Simulation summary

[MACE-MPA-0 (machine-learned potential)] ordered FeGe0.25Si0.75 in R3: V/N = 11 Å^3/atom
[LAK] Al6P5N in P31m: V/N = 19 Å^3/atom
[GGA-PBE] HfRhGe in P-62m, uniaxial strain ε = -2% along [0001]: V/N = 17 Å^3/atom
[GGA-PBE] WMo in Cmme: V/N = 16 Å^3/atom